hexagonal Mn3Ir (P6_3/mmc) | r2SCAN | electronic density of states near the Fermi level (within about 0.2 eV): 1.038 states/eV per atom
trigonal Ti3VAl2C2 (P3m1), +1% isotropic strain within the (0001) plane | PBEsol | electronic density of states near the Fermi level (within about 0.2 eV): 0.441 states/eV per atom | strain energy per atom: 2.495 meV per atom | avg. in-plane stress (+ = tension): 3.021 GPa